| Crystal | Symmetry | Case | Functional | Remark | Result | expt. |
|---|---|---|---|---|---|---|
| Na2TeI6 | P-31m | on the lattice of Ag2TeI6 | r2SCAN+D3(BJ) | without LO-TO splitting | maximum zone-center phonon frequency (no LO-TO splitting) 193 cm⁻¹ | - |
| CsF2 | I4/mmm | strained +1.8% in shear between [110] and [001] | r2SCAN | doubtful: the cell may not be fully relaxed; without LO-TO splitting | maximum zone-center phonon frequency (no LO-TO splitting) 321 cm⁻¹ | - |
| Fe3MoSi2 | P4/mmm | -0.8% uniaxial strain parallel to [001] | PBEsol | without LO-TO splitting | maximum zone-center phonon frequency (no LO-TO splitting) 459 cm⁻¹ | - |
| Sn2Au2Sr | I4/mmm | - | r2SCAN | - | resistivity ρ at 300 K 20 uOhm cm | - |
| rock salt GaTe | - | strained +2.25% in shear between [001] and [110] | rSCAN | - | D(E) averaged from about 0.2 eV below to about 0.2 eV above EF 0.402 states/eV per atom; Fermi-surface average of vF 11.22 10⁵ m/s; E_strain 0.830 meV atom⁻¹; shear stress τ 0.573 GPa | - |
| SrCa2S3 | P-3m1 | - | GAM | - | lowest optical phonon frequency at Γ (imaginary shown as negative) 95.34 cm⁻¹; mean high-frequency relative permittivity 4.461; direction-averaged n(0) 2.112; Δn (ne − no) 0.002 | - |
| GaInN2 | R3m | - | r2SCAN | - | a-axis lattice constant 3.360 angstrom; length of lattice vector c 16.59 angstrom; crystallographic density Dx 6.531 g/cm3; mean nearest-neighbour distance 1.997 angstrom; shortest In nearest-neighbour distance 2.110 angstrom; longest In bond length in the first coordination shell 2.174 angstrom | - |
| B-Ta2O5 | C2/c | (001)-plane biaxial strain: -1% | PBEsol | - | lowest optical phonon frequency at Γ (imaginary shown as negative) 80.76 cm⁻¹; mean high-frequency relative permittivity 5.650; direction-averaged n(0) 2.377 | unstrained Ta2O5 (phase not stated): electronic permittivity 4.84 (refractive index squared), refractive index 2.24 (single crystal, at 514.5 nm) |
| Hg3SSeTe | P3m1 | - | PET-OMat-S (machine-learned potential) | without LO-TO splitting | maximum zone-center phonon frequency (no LO-TO splitting) 229 cm⁻¹ | - |
| ZnTe | - | strained +4.5% in shear between [001] and [110] | LDA | doubtful | static dielectric constant ε0 11 | unstrained ZnTe (sphalerite, F-43m): static permittivity 9.67 |
| GaCl | Cmcm | - | HSE06+D3(BJ) | doubtful: it relaxed to a cell whose proportions differ from the given one's by over 8% | atomic volume 25 Å³ per atom | - |
| SnAu2BaTe2Se2 | C2 | - | MACE-MPA-0 (machine-learned potential) | - | ΔEf -0.6 eV per atom | - |
| SnMgO3 | R3c | - | SCAN | doubtful: it includes the strain energy of another functional's geometry | ΔEf -2.4 eV per atom | - |
| MgHg2S3 | Immm | on the lattice of MgCd2S3 | PBEsol | - | D(E) averaged from about 0.2 eV below to about 0.2 eV above EF 0.283 states/eV per atom | - |
| LaYSbTe | R3m | - | PBEsol | - | lowest optical phonon frequency at Γ (imaginary shown as negative) 109.8 cm⁻¹; e-ph resistivity at 300 K (I ∥ ab) 21.07 uOhm cm; phonon resistivity ρph parallel to c at T = 300 K 19.56 uOhm cm; electron-phonon mass enhancement parameter λ 0.243; electron mean free path at 300 K 9.943 nm | - |
| CaAg4P2 | Cmmm | -1.6% biaxial strain in the (001) plane | LDA | - | D(E) averaged from about 0.2 eV below to about 0.2 eV above EF 0.256 states/eV per atom | - |